Calculations on Rb4Ge9 (I4mm) with G0W0 from r²SCAN (with r²SCAN's spin-orbit coupling added) yield a smallest direct bandgap in single-shot GW (G₀W₀) with spin–orbit effects of 2.28 eV and a calculated energy of the minimum direct gap above E_g in G₀W₀ with SO coupling of 0.33 eV. Calculations on chalcopyrite CaGeN2 with G0W0 from r²SCAN (with r²SCAN's spin-orbit coupling added) yield a smallest direct bandgap in single-shot GW (G₀W₀) with spin–orbit effects of 4.33 eV and a calculated energy of the minimum direct gap above E_g in G₀W₀ with SO coupling of 0.00 eV.